Q: What does PBEsol give for the (1 1 0) facet of SbVSe$_{4}$ (space group Imma) (thickness t = 5.2 Å)?
A: The surface formation energy is 0.24 J/m^2.

Task: estimate the PBE result for the (001) surface of Ni (space group Fm-3m) (8.7 Å film) (remark: doubtful: it includes the strain energy of another functional's geometry).
Answer: surface formation energy 2.22 J/m^2
In experiments on Ni (Fm-3m), the mean surface energy is 1.9 J/m² (at high temperature, weighted wire creep).

Q: What does r2SCAN+D3(BJ) give for the (11$\bar{2}$0) facet of CuPt-type GaInAs$_{2}$ (thickness t = 4.2 Å) (remark: doubtful: it includes the strain energy of another functional's geometry)?
A: The surface formation energy is 0.60 J/m^2.

Q: What does PBEsol give for the (11-20) surface of Y2ScInN4 (space group R-3m) (8.4 Å film)?
A: The surface formation energy is 2.27 J/m^2.

Task: estimate the r2SCAN result for the (010) surface of Pt3NiSi4 (space group P21/m) (3.5 Å film).
Answer: surface formation energy 1.31 J/m^2

Task: estimate the MACE-MPA-0 (machine-learned potential) result for the (001) surface of SrPtIn2 (space group Cmcm) (12.0 Å film).
Answer: surface formation energy 0.74 J/m^2

Q: What does r2SCAN give for the (1 0 0) facet of SiWO$_{4}$ (space group Cmmm) (thickness t = 9.5 Å)?
A: The surface formation energy is 1.80 J/m^2.

Task: estimate the LDA result for the (10$\bar{1}$0) facet of Fe2P-type Ni$_{2}$P (thickness t = 10.1 Å) (remark: doubtful: it includes the strain energy of another functional's geometry).
Answer: surface formation energy 1.67 J/m^2

Task: estimate the revPBE+D3(BJ) result for the (0 1 0) facet of ZnBi (space group Pbca) (thickness t = 7.9 Å) (remark: doubtful: it includes the strain energy of another functional's geometry).
Answer: surface formation energy 0.42 J/m^2

Task: estimate the PBEsol result for the (10$\bar{1}$0) facet of KAlMo$_{2}$O$_{8}$ (space group P$\bar{3}$m1) (thickness t = 4.9 Å) (remark: doubtful: it includes the strain energy of another functional's geometry).
Answer: surface formation energy 2.01 J/m^2

Q: What does Stillinger-Weber (force field) give for the (010) surface of CdZnSSe (space group Pmc21) (21.1 Å film)?
A: The surface formation energy is 0.82 J/m^2.

Task: estimate the r2SCAN result for the (0 1 0) facet of CsO (space group Immm) (thickness t = 9.5 Å).
Answer: surface formation energy 0.21 J/m^2

Q: What does PBE give for the (11$\bar{2}$0) facet of Zn$_{2}$SeTe (space group P3m1) (thickness t = 8.4 Å)?
A: The surface formation energy is 0.18 J/m^2.

Task: estimate the PET-OMat-S (machine-learned potential) result for the (1 1 0) facet of sphalerite-type CdTe (thickness t = 7.0 Å).
Answer: surface formation energy 0.21 J/m^2

Task: estimate the PBEsol result for the (1 0 0) facet of marcasite-type RuAs$_{2}$ (space group Pnnm) (thickness t = 5.4 Å).
Answer: surface formation energy 2.24 J/m^2

Task: estimate the CHGNet 0.3.0 (machine-learned potential) result for the (11$\bar{2}$0) facet of 2H-ZnS (thickness t = 7.7 Å).
Answer: surface formation energy 0.39 J/m^2

Task: estimate the PET-OMat-S (machine-learned potential) result for the (010) surface of TiVO4 (space group Cmmm) (9.9 Å film).
Answer: surface formation energy 0.58 J/m^2

Task: estimate the SevenNet-0 (machine-learned potential) result for the (10-10) surface of L11 NiCu (space group R-3m) (4.9 Å film).
Answer: surface formation energy 1.69 J/m^2

Task: estimate the PBE result for the (11-20) surface of SnGe4STe4 (space group R3m) (4.2 Å film).
Answer: surface formation energy 0.16 J/m^2

Task: estimate the PBE result for the (0 1 0) facet of In$_{6}$P$_{5}$As (space group Cm) (thickness t = 18.8 Å) (remark: doubtful: it includes the strain energy of another functional's geometry).
Answer: surface formation energy 0.60 J/m^2

Task: estimate the EAM (force field) result for the (11$\bar{2}$0) facet of NiFe (space group P$\bar{6}$m2) (thickness t = 6.2 Å).
Answer: surface formation energy 1.83 J/m^2

Task: estimate the Stillinger-Weber (force field) result for the (1 0 0) facet of Cd$_{2}$Hg$_{2}$ZnS$_{5}$ (space group Imm2) (thickness t = 8.1 Å).
Answer: surface formation energy 0.85 J/m^2

Q: What does PBEsol give for the (1 1 0) facet of CsCl-type RbI (space group Pm$\bar{3}$m) (thickness t = 9.2 Å)?
A: The surface formation energy is 0.14 J/m^2.

Task: estimate the PBE result for the (0 0 1) facet of SnS$_{2}$ (space group Fd$\bar{3}$m) (thickness t = 10.5 Å).
Answer: surface formation energy 0.29 J/m^2

Q: What does SevenNet-l3i5 (machine-learned potential) give for the (0 1 0) facet of In$_{3}$AlP$_{4}$ (space group Cm) (thickness t = 8.3 Å)?
A: The surface formation energy is 0.64 J/m^2.

Q: What does PBEsol give for the (0001) facet of dhcp Ag (thickness t = 11.7 Å)?
A: The surface formation energy is 1.01 J/m^2.
In the lab, Ag (Fm-3m) shows a mean surface energy of 1.14 J/m² (crystal-vapor).

Q: What does PBE give for the (1 0 0) facet of YSc$_{4}$N$_{5}$ (space group C2/m) (thickness t = 18.8 Å)?
A: The surface formation energy is 2.78 J/m^2.

Task: estimate the r2SCAN result for the (11-20) surface of CaFCl (space group P63/mmc) (3.9 Å film).
Answer: surface formation energy 0.43 J/m^2

Q: What does PBEsol give for the (1 1 1) facet of RhAl$_{3}$ (space group Pm$\bar{3}$m) (thickness t = 11.1 Å)?
A: The surface formation energy is 0.82 J/m^2.

Q: What does PET-OMAD-S (machine-learned potential) give for the (11$\bar{2}$0) facet of ScTaC$_{2}$ (space group R$\bar{3}$m) (thickness t = 6.3 Å)?
A: The surface formation energy is 3.22 J/m^2.

Q: What does MACE-MPA-0 (machine-learned potential) give for the (1 0 0) facet of CoAgAl (space group I4mm) (thickness t = 5.8 Å)?
A: The surface formation energy is 1.43 J/m^2.

Q: What does PET-OMat-S (machine-learned potential) give for the (1 0 0) facet of MgZr$_{2}$TiBi$_{2}$ (space group Immm) (thickness t = 6.3 Å) (remark: doubtful: the cell's symmetry or starting geometry may have kept it from a lower structure)?
A: The surface formation energy is 0.89 J/m^2.